First-principles data

crystal & symmetry & system & functional & remark & result \\
\hline
ceria (CeO$_{2}$) & Fm$\bar{3}$m & cleavage along the (110) plane, fluorite phase, cleavage across a 1.92 Å interlayer gap, exposing cerium and oxygen on each face & r2SCAN meta-GGA & - & rigid separation energy (at a rigid opening of 0.15 Å) 0.099 J/m²; rigid separation energy (at a rigid opening of 0.3 Å) 0.330 J/m²; rigid separation energy (at a rigid opening of 0.45 Å) 0.619 J/m²; rigid separation energy (at a rigid opening of 0.52 Å) 0.761 J/m²; rigid separation energy (at a rigid opening of 0.6 Å) 0.923 J/m²; rigid separation energy (at a rigid opening of 0.8 Å) 1.308 J/m² \\
Ti-substituted Hf$_{0.5}$Zr$_{0.5}$O$_{2}$ (monoclinic, P21/c) with a Ti cation fraction of 12.5% & - & film constrained in plane to the (001) net of the polar phase, biaxially strained by -2%, own lowest-energy orientation, alloy modeled by one Hf$_{14}$Zr$_{14}$Ti$_{4}$O$_{64}$ SQS & HSE06 on r2SCAN+rVV10 geometries & not checked against measurements & energy relative to the polar Pca21 film -60.6 meV per formula unit \\